{"compound": "δ2-MoN", "system": "uniaxially strained by +2.4% along [0001]", "method": "r²SCAN", "mean density of states in a window of roughly ±0.2 eV centred on EF [states/eV per atom]": 0.482, "average Fermi velocity [10⁵ m/s]": 6.915}
{"compound": "rhombohedral Al2 O3", "space_group": "R-3", "measured": "Al2 O3 (phase not stated): shear modulus = 163 GPa (polycrystal, 298 K), Young's modulus = 390 GPa (298 K)", "method": "GGA-PBE", "shear modulus (VRH average) [GPa]": 124.4, "isotropic Young's modulus in the Voigt–Reuss–Hill (VRH) scheme [GPa]": 305.7, "C11 [GPa]": 438.5, "C12 [GPa]": 122.3, "C13 [GPa]": 67.10}
{"compound": "trigonal As3 Ga6 P2 Sb1", "space_group": "P3m1", "system": "with the lattice vectors of In6P2As3Sb", "method": "r²SCAN", "⟨dNN⟩ [Å]": 2.510, "average first-shell bond length around the Ga site [Å]": 2.901}
{"compound": "PdNi3Si4", "space_group": "Pm", "system": "+3.6% uniaxial strain along [001], other dimensions held", "method": "r²SCAN", "mean density of states in a window of roughly ±0.2 eV centred on EF [states/eV per atom]": 0.317, "tension-positive uniaxial stress [GPa]": 8.431}
{"compound": "tetragonal Al6 Ti1 W1", "space_group": "P4/mmm", "system": "biaxially strained by -0.8% in the (001) plane", "method": "EAM (force field)", "remark": "doubtful: it relaxed to a cell whose proportions differ from the given one's by over 8%", "total energy per atom referenced to zero strain [meV atom⁻¹]": 0.617, "mean biaxial stress (tension positive) [GPa]": -0.754}
{"compound": "orthorhombic Hf1 Si4 Ta2 Zr1", "space_group": "Pmm2", "method": "LDA", "formation energy per atom [eV atom⁻¹]": -0.39}
{"compound": "orthorhombic Ca1 Cu1 O1 S1", "space_group": "Pmmm", "method": "LDA", "average Fermi velocity [10⁵ m/s]": 5.797}
{"compound": "Sr2Cu3O4Cl2", "space_group": "I4/mmm", "method": "SevenNet-0 (machine-learned potential)", "formation energy per atom [eV atom⁻¹]": -1.56}
{"compound": "TaWCN", "space_group": "Pmm2", "system": "+2% biaxial strain in the (001) plane, other dimensions held", "method": "MACE-MPA-0 (machine-learned potential)", "total energy per atom referenced to zero strain [meV atom⁻¹]": 18.56, "mean biaxial stress (tension positive) [GPa]": 13.38}
{"compound": "monoclinic S2 Se1 Sn4 Te1", "space_group": "Pm", "method": "rVV10", "lattice parameter a [Å]": 4.700, "lattice parameter b [Å]": 4.224, "lattice parameter c [Å]": 11.72, "D_calc [g/cc]": 5.321, "⟨dNN⟩ [Å]": 2.749, "β (conventional cell) [degrees]": 90.18}
{"compound": "CoPd", "space_group": "R-3m", "method": "GGA-PBE", "mean atomic volume [Å3/atom]": 13.5}
{"compound": "HfWTi2O8", "space_group": "Pmm2", "method": "GGA-PBEsol", "elastic Debye temperature θD [K]": 344.8}